First-principles data

Compound & Space group & Theory & Remark & Heat of formation [eV/atom] \\
\hline
Ti6Pt7Al16 & Fm-3m & r2SCAN+SOC & - & -0.88 \\
PtCoWTiSi4 & Cm & DFT-PBEsol & - & -0.45 \\
Ta3Zr2Ge4 & P21/c & DFT-HSE06 & doubtful: it includes the strain energy of another functional's geometry & -0.74 \\
Zn2RhTi3 & P4mm & DFT-HSE06 & doubtful: it includes the strain energy of another functional's geometry & -0.44 \\
ZrSr2O4 & Pbam & MACE-MPA-0 (machine-learned potential) & - & -3.22 \\
In3ZnAu2Y2Ca & Imm2 & PET-MAD-S 1.6 (machine-learned potential) & - & -0.74 \\
ScAu8Ag2 & C2/m & DFT-HSE06 & doubtful: it includes the strain energy of another functional's geometry & -0.28 \\
GaCdAsS & R3m & DFT-PBEsol & - & -0.47 \\
AlMo5Nb6 & Immm & DFT-PBEsol & - & -0.14 \\
LiO2 & Pbca & DFT-r2SCAN & - & -0.98 \\
AgSrBa3 & Pm-3m & DFT-HSE06 & doubtful: it includes the strain energy of another functional's geometry & -0.07 \\
Rb2NbVO2I8 & P-1 & rev-vdW-DF2 & - & -1.39 \\
SnY2C & P63/mmc & WC & doubtful: it includes the strain energy of another functional's geometry & -0.66 \\
Sn2In4Au3 & I-4m2 & DFT-r2SCAN & - & -0.24 \\
NbScO4 & C2/m & DFT (LDA) & doubtful: it includes the strain energy of another functional's geometry & -3.47 \\
Sn8Au2NiCo & I4/mmm & DFT-PBEsol & - & -0.15 \\